Computed values

tetragonal Nd5Ni2Bi (I4/mcm, no. 140) by r2SCAN meta-GGA => mean energy of a set of vacancies 0.72 eV
orthorhombic Cu2GeTeSe2 (Imm2, no. 44) by derived from HSE06, and from the study of doping limits (r2SCAN+rVV10, against HSE06's band edges) => span between the two doping limits 0.95 eV
HfZr16Si7 (I422) by r2SCAN meta-GGA => shear modulus 72 GPa, Young's modulus 181 GPa
monoclinic Cu2VO3(PO4) (Cc, no. 9) by r2SCAN+U+rVV10 => largest atomic moment 0.74 μB, magnetisation 0.00 T, lead of parallel spins over the best other order -4 meV per magnetic atom